Calculated properties

Task: estimate the r²SCAN result for NaIn3P2S2 (P-4m2, #115) (remark: without LO-TO splitting).
Answer: highest Γ-point phonon frequency 340 1/cm